Calculated properties

According to r2SCAN with HSE06 band edges, indium-site magnesium in triclinic In4Sn3O12 in P1, #1 (site 1a at 0.53 0.29 0.18) has a 0–0 transition energy for electron capture starting from charge state 0 of 1.60 eV, a reorganisation energy λ for electron capture by a centre of charge 0 of 1.03 eV, an average phonon energy ⟨ħω⟩ for electron trapping at a defect of charge 0 of 51 meV, a S (Huang–Rhys, lower bound) for e⁻ capture at q = 0 of 20.0 and a classical barrier height E_b for radiationless electron capture at defect charge 0 of 0.08 eV.

According to r2SCAN with HSE06 band edges, a native dysprosium interstitial in A-type dysprosium oxide has a zero-phonon energy for hole capture at a centre of charge +2 of 4.16 eV, a reorganization energy for hole capture by the q = +2 defect of 0.62 eV, a luminescence peak if a centre of charge +2 captures a hole radiatively of 3.54 eV and a PL band width W(300 K) for hole capture by the +2 state of 0.55 eV.